r²SCAN run on Lu4Ta2O11 (Cm) finished: net spin moment = 0.00 μB/atom
r²SCAN run on FeAl2B2 (Fmmm) finished: net spin moment = 0.00 μB/atom
r²SCAN run on NaAlO2 (Fd-3m) finished: net spin moment = 0.00 μB/atom
HSE run on NaPS3 (P21) finished: net spin moment = 0.00 μB/atom
r2SCAN+rVV10 run on Na₃Ni₁₀O₂₀ (Pmma, orthorhombic) (remark: the magnetic order is undecided) finished: net spin moment = 0.00 μB/atom
r²SCAN run on NaLi2AlF6 (R3) finished: net spin moment = 0.00 μB/atom
r2SCAN+U+rVV10 run on Ca₂Co₃O₈ (P1̄, triclinic) (remark: the magnetic order is undecided) finished: net spin moment = 0.08 μB/atom
r2SCAN+rVV10 run on Y₃Au₃Sb₄ (I4̄3d, cubic) finished: net spin moment = 0.00 μB/atom
HSE run on CsLiMoP₂ (I4̄m2, tetragonal) finished: net spin moment = 0.30 μB/atom
rev-vdW-DF2 run on Pb₃S₂I₂ (C2/m, monoclinic) finished: net spin moment = 0.00 μB/atom
r²SCAN run on Sr2AlRhO6 (Fm-3m) finished: net spin moment = 0.00 μB/atom
GGA-PBE run on aluminum fluoride oxide (P3̄, trigonal) finished: net spin moment = 0.00 μB/atom
r²SCAN run on Ba₂FeP₂ (Ibam, orthorhombic) (remark: the magnetic order is undecided) finished: net spin moment = 0.00 μB/atom
PBE0 run on copper(II) hydroxyfluoride (P2₁/c, monoclinic) finished: net spin moment = 0.25 μB/atom
r2SCAN+U run on Mn2MoF7 (P-1) finished: net spin moment = 0.00 μB/atom
r2SCAN+U+rVV10 run on RuMoBr₆ (Pmm2, orthorhombic) finished: net spin moment = 0.00 μB/atom
r2SCAN+rVV10 run on MnPtO₃ (R3̄, rhombohedral) finished: net spin moment = 0.00 μB/atom
HSE run on thallous chlorate (R3m, rhombohedral) finished: net spin moment = 0.00 μB/atom
r2SCAN+rVV10 run on CsTlPdF₆ (F4̄3m, cubic) finished: net spin moment = 0.00 μB/atom
r2SCAN+rVV10 run on Ca2MgSnN (P4/mmm) finished: net spin moment = 0.00 μB/atom
r2SCANh run on chalcopyrite silver gallium disulfide (I4̄2d, tetragonal) finished: net spin moment = 0.00 μB/atom
HSE run on lead zinc tungstate (R3, rhombohedral) finished: net spin moment = 0.00 μB/atom
r2SCAN+rVV10 run on HgPt₂I₆ (P2₁/c, monoclinic) finished: net spin moment = 0.00 μB/atom
r²SCAN run on Y₃Ni₁₃B₂ (P6/mmm, hexagonal) (remark: the magnetic order is undecided) finished: net spin moment = 0.00 μB/atom [experiment: Y3Ni13B2 (phase not stated): saturation moment per atom 0.0139 μB (5 K, in 5 T, weak ferromagnetism)]